gaseous TaMe5, name: pentamethyltantalum
functional: ωB97M-V without VV10//ωB97X-D3(BJ)
remark: not checked against measurements
static isotropic electronic polarizability α_iso: 17.2 Å³

gaseous [VI4]2
functional: ωB97M-V//PBE0-D3(BJ)
remark: a ground state's spin is unsure
electronic ground-state spin multiplicity: 3